[r²SCAN] La2Zn3Ga5 [Ibam]: electrons per atom (filled shells, La 5d) = 2.3, band centre from the Fermi level (filled shells, La 5d) = -2.47 eV, electrons per atom (filled shells, La 4f) = 0.2, band centre from the Fermi level (filled shells, La 4f) = -1.59 eV, electrons per atom (filled shells, Zn 3d) = 9.9, band centre from the Fermi level (filled shells, Zn 3d) = -7.73 eV
[r²SCAN+rVV10] C₁₈H₁₄Cl₂N₂Pd [No. 15]: electrons per atom (filled shells, C 2p) = 2.8, band centre from the valence band top (filled shells, C 2p) = -5.06 eV, electrons per atom (filled shells, Cl 3p) = 5.5, band centre from the valence band top (filled shells, Cl 3p) = -1.69 eV